formula & system & method & remark & log10 of the forward rate constant from the adsorbed state (s⁻¹) at 250 °C \\
\hline
amorphous SiO2 with 4.1 OH per nm² & reaction Mo(CO)6 → Mo(CO)5* + CO at a full inhibitor layer of 1,2,4-triazole (bound by triazole + OH* → C2H2N3* + H2O; 3.4 per nm²), less one molecule per cell,, 1.45 nm² cell, gas at 10 Pa & transition-state theory on rev-vdW-DF2//r2SCAN+rVV10 & not checked against measurements; one patch of a glass that a learned potential made; the slab has a lower form; with estimated vibrations & -4.5 \\
a-Si$_3$N$_4$ slab terminated by NH$_2$ (4.3 nm⁻²) and NH (4.3 nm⁻²) & reaction Mo(MeCp)(CO)2(NO) → Mo(MeCp)(CO)(NO)* + CO (Mo(MeCp)(CO)2(NO) = dicarbonyl(methylcyclopentadienyl)(nitrosyl)molybdenum) at a full inhibitor layer of acetylacetone (enol) (bound by Hacac + NH2* → C5H7O2* + NH3; 3.4 per nm²), 1.16 nm² supercell, gas pressure 10 Pa & transition-state theory on rev-vdW-DF2//r2SCAN+rVV10 & not checked against measurements; from a constrained structure, not a true saddle; its edge-sharing tetrahedra may be unusually reactive; one patch of a glass that a learned potential made; the slab has a lower form; with estimated vibrations & -34.3 \\
amorphous HfO$_2$ film surface with an areal OH density of 6.7/nm² & reaction imidazole → N2C3H3* + H* (by N-H scission), 1.19 nm² supercell, gas pressure 10 Pa & transition-state theory on ωB97M-V//r2SCAN+rVV10 & r2SCAN+rVV10 missed its lab check on sticking probabilities; one patch of a glass that a learned potential made; with estimated vibrations & 6.5 \\